First-principles data

MnPd₄Cu₄, (110) thin film, thickness ≈ 11 Å, indices referred to the ordered cell
functional: vdW-DF2
density of states within about 0.2 eV of the Fermi level: 0.438 states/eV per atom
spin polarisation near the Fermi level: -1.32 %
largest spin moment on one atom: 3.558 μB

BaGdO₂ (R3̄m, #166), (112̄0)-oriented surface, d_slab = 7.1 Å
functional: r2SCAN meta-GGA
density of states within about 0.2 eV of the Fermi level: 0.316 states/eV per atom
spin polarisation near the Fermi level: 31.85 %
largest spin moment on one atom: 6.905 μB

GaSnTe (R3̄m, #166), nanosheet, thickness 1 layer
functional: r²SCAN+D3(BJ)
density of states within about 0.2 eV of the Fermi level: 0.041 states/eV per atom

Pd₂Sn₃ (P6₃/mmc, #194), (0001)-oriented surface, d_slab = 19.5 Å
functional: HISS
density of states within about 0.2 eV of the Fermi level: 0.354 states/eV per atom

Zr₃Ti₂Ag (P4/mmm, #123), (110)-oriented surface, d_slab = 4.3 Å
functional: GGA-PBEsol
density of states within about 0.2 eV of the Fermi level: 1.114 states/eV per atom

IrNi₃CuAl₅ (P4mm, #99), (110)-oriented surface, d_slab = 6.2 Å
functional: r2SCAN meta-GGA
density of states within about 0.2 eV of the Fermi level: 0.441 states/eV per atom

Ti3Cu (P4/mmm), (110) surface, 4.0 Å film
functional: r2SCAN meta-GGA
density of states within about 0.2 eV of the Fermi level: 1.228 states/eV per atom

Zr₃IrGa₅ (P6̄2m, #189), (101̄0)-oriented surface, d_slab = 23.0 Å
functional: HISS
density of states within about 0.2 eV of the Fermi level: 0.254 states/eV per atom

V₃Cr₄ (R3m, #160), (112̄0)-oriented surface, d_slab = 4.0 Å
functional: r2SCAN meta-GGA
density of states within about 0.2 eV of the Fermi level: 1.421 states/eV per atom

BaAgSn (P4/nmm, #129)
functional: r²SCAN+SOC
density of states within about 0.2 eV of the Fermi level: 0.612 states/eV per atom

Nb5In (P4/mmm)
functional: GGA-PBEsol
density of states within about 0.2 eV of the Fermi level: 0.770 states/eV per atom
shear modulus (Hill average): 51.36 GPa
Young's modulus (Hill average): 139.7 GPa
elastic constant C11: 248.5 GPa
elastic constant C12: 132.8 GPa
elastic constant C13: 125.0 GPa

Y₈Zn₂In (C2/m, #12), (110)-oriented surface, d_slab = 4.8 Å
functional: r2SCAN meta-GGA
density of states within about 0.2 eV of the Fermi level: 1.356 states/eV per atom